crystal & case & method & remark & highest occupied orbital energy of the initial slab on the absolute vacuum scale [eV] & LUMO level of the slab before the etch step (E$_{vac}$ = 0) [eV] & change in surface-normal dipole per cell at the TS vs. the pre-reaction surface (outward positive) [e Å] \\
\hline
SiO$_2$ (amorphous, OH surface density 4.1/nm²) & etch step (*O)3SiF + CF2(g) → (*O)2SiF-CF2-*O (CF2 inserting into the Si-O back bond), Si centre, initial bonds to F/O/O/O of 1.58/1.60/1.61/1.63 Å, 1.60 Å bond ruptured, surface supercell of 1.45 nm² & r2SCAN+rVV10 & one patch of a glass that a learned potential made; one site of one small amorphous model; the reference surface relaxed to a lower form; the surface is metastable, as it has a lower form & -8.31 & -2.08 & 0.30 \\